Computed values

Formula & Case & Theory & Remark & Overall reaction energy, separated reactants to separated products [eV] & E$_{des}$(product) [eV] \\
\hline
fluorinated alpha-Al$_{2}$O$_{3}$(0001), 15.3 F/nm² & ligand transfer F* + Si(CH3)3(OCH3) → OCH3* + SiF(CH3)3, which hands OCH3 to a top Al atom (originally bonded to 3 O and 3 F), cell area 1.37 nm² & r2SCAN+rVV10 & not checked against measurements; a surface atom is also pulled from its site; the product has a lower form & 2.55 & 1.14 \\